zero-bias junction of FE Hf0.5Zr0.5O2(001) (Pca2_1) with Ti-terminated TiN(111) on both sides, 8 cation planes thick, ordered alloy, rock-salt TiN strained to fit the film, abrupt single-domain model, polarization counted from cubic fluorite, with Ti in place of all the outermost cations at its top interface, at the bottom electrode | PBEsol with a finer k-mesh on r2SCAN+rVV10 geometries (remark: the same calculation in r2SCAN+rVV10 missed its lab check; sensitive to spin; electrons in the film probably pin an interface's barrier; includes any change in the interface's bonding) | Φ_n(P away from electrode) − Φ_n(P toward electrode) 0.39 eV